Relaxed structures from a DFT study of gaseous Rh(iPr-amd)(C2H4); name: (N,N'-diisopropylacetamidinato)(ethylene)rhodium

They can include metastable forms and fragments. An ion may have rearranged or come apart. Learned potentials proposed many of the starting structures.

The neutral form of Rh(iPr-amd)(C2H4) (10 C, 21 H, 2 N and 1 Rh atoms, singlet), relaxed in ωB97X-D3(BJ):
34
pbc="F F F"
Rh -0.704 1.289 -0.151
C 1.754 0.659 2.668
C 2.256 1.021 1.267
C 2.612 2.503 1.168
N 1.254 0.719 0.261
C 0.989 -0.494 -0.195
C 1.803 -1.734 0.066
N -0.13 -0.468 -0.923
C -0.879 -1.664 -1.274
C -1.782 -1.376 -2.472
C -1.673 -2.221 -0.087
H 0.818 1.201 2.88
H 2.493 0.924 3.441
H 1.543 -0.419 2.749
H 3.173 0.438 1.06
H 1.719 3.119 1.366
H 3.39 2.777 1.899
H 2.973 2.747 0.158
H 1.35 -2.328 0.875
H 1.845 -2.364 -0.832
H 2.828 -1.477 0.364
H -0.149 -2.431 -1.59
H -2.568 -0.656 -2.203
H -2.271 -2.299 -2.821
H -1.197 -0.951 -3.3
H -1.007 -2.497 0.746
H -2.375 -1.462 0.287
H -2.244 -3.117 -0.379
C -2.79 1.38 -0.243
C -2.218 2.051 -1.345
H -3.17 1.964 0.607
H -3.275 0.407 -0.363
H -2.155 3.149 -1.339
H -2.215 1.611 -2.347

The cation of Rh(iPr-amd)(C2H4) (10 C, 21 H, 2 N and 1 Rh atoms, charge +1, doublet), relaxed in ωB97X-D3(BJ):
34
pbc="F F F"
Rh -0.805 1.141 -0.346
C 1.642 1.08 2.897
C 1.956 1.442 1.445
C 1.906 2.946 1.195
N 0.99 0.794 0.558
C 1.025 -0.424 0.1
C 2.055 -1.483 0.322
N -0.103 -0.579 -0.669
C -0.593 -1.864 -1.174
C -1.322 -1.691 -2.501
C -1.448 -2.555 -0.11
H 0.629 1.419 3.167
H 2.359 1.568 3.574
H 1.698 -0.006 3.064
H 2.961 1.071 1.184
H 0.912 3.347 1.455
H 2.648 3.464 1.82
H 2.119 3.18 0.141
H 1.605 -2.349 0.829
H 2.459 -1.826 -0.643
H 2.88 -1.105 0.937
H 0.307 -2.474 -1.358
H -2.287 -1.181 -2.368
H -1.532 -2.679 -2.936
H -0.711 -1.124 -3.219
H -0.889 -2.704 0.826
H -2.342 -1.957 0.12
H -1.776 -3.541 -0.473
C -2.948 1.039 -0.722
C -2.326 1.622 -1.81
H -3.407 1.66 0.058
H -3.263 -0.008 -0.732
H -2.278 2.715 -1.903
H -2.118 1.064 -2.727

The anion of Rh(iPr-amd)(C2H4) (10 C, 21 H, 2 N and 1 Rh atoms, charge -1, doublet), relaxed in ωB97X-D3(BJ):
34
pbc="F F F"
Rh -1.085 1.201 0.16
C -1.944 -1.791 2.261
C -0.481 -1.783 1.812
C 0.446 -1.461 2.994
N -0.338 -0.809 0.759
C 0.64 -0.803 -0.132
C 1.657 -1.921 -0.299
N 0.656 0.293 -0.871
C 1.521 0.481 -2.009
C 1.873 1.967 -2.111
C 0.837 -0.001 -3.298
H -2.231 -0.777 2.581
H -2.112 -2.502 3.09
H -2.597 -2.062 1.417
H -0.237 -2.809 1.458
H 0.234 -0.439 3.35
H 0.308 -2.168 3.833
H 1.504 -1.493 2.683
H 1.679 -2.277 -1.341
H 2.669 -1.558 -0.054
H 1.436 -2.777 0.352
H 2.472 -0.083 -1.897
H 0.942 2.554 -2.169
H 2.497 2.181 -2.998
H 2.411 2.294 -1.207
H 0.604 -1.077 -3.239
H -0.117 0.539 -3.421
H 1.466 0.173 -4.19
C -2.638 2.303 0.935
C -1.997 3.015 -0.156
H -2.509 2.671 1.967
H -3.646 1.882 0.777
H -1.385 3.904 0.075
H -2.536 3.131 -1.112
